Computed values

β-trisilicon tetranitride in P63/m, no. 176, Mg–Si complex (Mg_Si–Si_N), q = +1, point group Cs by PBEsol at r2SCAN's lattice → length of the shortest Si–N bond at the defect center 1.901 Å